{"formula": "GeAsSe", "sg": "Pnna", "case": "interstitial Mn", "xc": "r2SCAN+rVV10", "QTAIM charge of the Mn atom with the defect in the +2 charge state [e]": 1.15, "QTAIM charge of the Mn atom with the defect in the +1 charge state [e]": 1.02, "QTAIM charge of the Mn atom with the defect in the 0 charge state [e]": 1.11, "QTAIM charge of the Mn atom with the defect in the -1 charge state [e]": 1.01, "QTAIM charge of the Mn atom with the defect in the -3 charge state [e]": 1.00}